Calculated properties

compound  space group  system  functional  remark  near-Fermi-level density of states (DOS, window half-width ≈ 0.4 eV) [states/eV per atom]
BaSi2  No. 12  -  DFT-PBEsol  doubtful: the average over energy may be far from the value at the Fermi level itself, and can even change the other way  0.417
delta-Pd2Al3  P-3m1  Ag substituting for Pd, 8.33% Ag  DFT-PBEsol  -  0.234
Sr2Mo12PS15  No. 146  -  TM  -  0.504
ZrTaSi  P-62m  -  r²SCAN+SOC  -  0.653